Formula; Symmetry; System; Functional; Remark; Net p spin on the atom (in its PAW sphere) [electrons]
β-Si3N4; P63/m; Os on Si's site, charge +1, spin 1/2, about Cs symmetry, nucleus: N with 2 Si at 1.74 to 1.76 Å and 1 Os at 1.84 Å, 1.84 Å from the atom with the most spin; hybrid DFT (HSE06); -; -0.001
α-Al2O3; R-3c; Hf(Al)–Ca(Al) center, charge +1, spin 1/2, about C1 symmetry, nucleus: O with 4 Al at 1.87 to 2.18 Å and 1 O at 2.12 Å, with the most spin; hybrid DFT (HSE06); -; 0.415
wurtzite ZnO; P63mc; Ag on Zn's site next to S on O's site, charge 0, spin 1/2, about C3v symmetry, nucleus: O with 3 Zn at 1.93 to 1.95 Å and 1 Ag at 2.19 Å, 2.19 Å from the atom with the most spin, mean of 3 alike; hybrid DFT (HSE06); -; 0.064
monoclinic HfO2; P21/c; N on O's site next to Sn on Hf's site, charge 0, spin 1/2, on the O site with 3 Hf at a mean 2.08 Å, about C1 symmetry, nucleus: O with 4 Hf at 2.14 to 2.25 Å, 3.0 Å from the atom with the most spin; hybrid DFT (HSE06); this charge is never the stable one; 0.009
AlN; -; O(N)–Ca(Al) center, charge +1, spin 1/2, about C1 symmetry, nucleus: N with 4 Al at 1.85 to 1.91 Å, 2.81 Å from the atom with the most spin; hybrid DFT (HSE06); -; 0.041
baddeleyite (ZrO2); -; Mg(Zr)–C(O) center, charge -1, spin 1/2, on the O site with 3 Zr at a mean 2.09 Å, about C1 symmetry, nucleus: O with 4 Zr at 2.15 to 2.29 Å, 4.77 Å from the atom with the most spin; hybrid DFT (HSE06); this charge is never the stable one; 0.005
monoclinic Ga2O3; -; Ti(Ga)–Ge(Ga) center, charge +1, spin 1/2, on the Ga site with 4 O at a mean 1.84 Å and the Ga site with 6 O at a mean 2.00 Å, about C1 symmetry, nucleus: O with 2 Ga at 1.82 to 1.94 Å and 1 Ti at 2.00 Å, 2.0 Å from the atom with the most spin; hybrid DFT (HSE06); -; -0.002
rutile GeO2; P42/mnm; Y on Ge's site, charge 0, spin 1/2, about Cs symmetry, nucleus: O with 3 Ge at 1.87 to 1.92 Å, 2.52 Å from the atom with the most spin, mean of 2 alike; hybrid DFT (HSE06); -; 0.033
α-quartz SiO2; -; S(O)–Ga(Si) center, charge 0, spin 1/2, about C1 symmetry, nucleus: O with 2 Si at 1.62 Å, 3.08 Å from the atom with the most spin; hybrid DFT (HSE06); -; 0.017
diamond (C); -; C(i)–Be(C) center, charge -1, spin 1/2, about C1 symmetry, nucleus: Be with 5 C at 1.59 to 1.82 Å, part of the defect, 1.59 Å from the atom with the most spin; hybrid DFT (HSE06); this charge is never the stable one; 0.001
zircon (ZrSiO4); -; V(Si)–V(O) center, charge -1, spin 1/2, about C1 symmetry, nucleus: O with 2 Zr at 1.92 to 2.00 Å, 2.6 Å from the atom with the most spin; hybrid DFT (HSE06); this charge is never the stable one; 0.017
MgO; -; V(Mg)–Ga(Mg) center, charge 0, spin 1/2, about Cs symmetry, nucleus: O with 6 Mg at 2.08 to 2.14 Å, 2.93 Å from the atom with the most spin; hybrid DFT (HSE06); HSE06, which gave the structure, may spread the hole too far; 0.028